Computed values

With r²SCAN, we obtain for Cs₂Rb₆Te₃Se in Fmm2 an electron effective mass of 0.33 m_e.

With HSE06, we obtain for RbErTe₂ in R3̄m (on the lattice of KErTe2) a total magnetic moment per atom of 0.75 μB/atom.

With r²SCAN, we obtain for Si₄GeSn₃ in P2 (+2.4% uniaxial strain along [001]) (remark: without LO-TO splitting) a highest optical phonon frequency at Γ of 414 cm^-1.

With r²SCAN, we obtain for SrAlInSnO₆ in R3 (+2% biaxial strain in the (11-20) plane) a static k value of 9.6.

Calculations on Y4AsS3 in I4/mmm with PET-MAD-S 1.6 (machine-learned potential) (remark: without LO-TO splitting) yield a highest optical phonon frequency at Γ of 267 cm^-1.

With r²SCAN, we obtain for CuNb₂S₆ in P1̄ a density of 3.727 g/cc, an average nearest-neighbour interatomic distance of 2.287 angstrom, a cell length a of 4.955 angstrom, a length of lattice vector b of 6.028 angstrom, a unit-cell parameter c of 7.638 angstrom and a mean interatomic distance between sulfur and its 2 nearest neighbouring atoms of 2.347 angstrom.

With SCAN+rVV10, we obtain for Ca2PH in P-3m1 a heat of formation of -0.81 eV atom⁻¹.

With rSCAN, we obtain for V₃Ta₂NbC₆ in P3̄m1 a mean density of states in a window of roughly ±0.4 eV centred on EF of 0.418 states/eV per atom.

Calculations on Li₂Mg₂InGaO₆ in C2 with r²SCAN yield a heat of formation of -2.34 eV atom⁻¹.

Calculations on MgGeP₂ in P4̄m2 (-0.5% uniaxial strain along [100]) with PBEsol yield a theoretical VBM–CBM gap of 0.16 eV. When unstrained MgGeP2 (sphalerite, F-43m) is measured, the band gap is 2.0 eV.

With r²SCAN, we obtain for LiInS2 in P-4m2 a cell length a of 3.967 angstrom, a unit-cell parameter c of 5.745 angstrom, a density of 3.413 g/cc and an average nearest-neighbour interatomic distance of 2.435 angstrom. In the lab, LiInS2 (Pna21) shows a density of 3.44 g/cm³ (single crystal, annealed, rose-coloured).

Calculations on Cd₄MgBeSe₅Te in Cm with HSE06 yield an average distance from the Be site to its 4 nearest neighbors of 2.392 angstrom.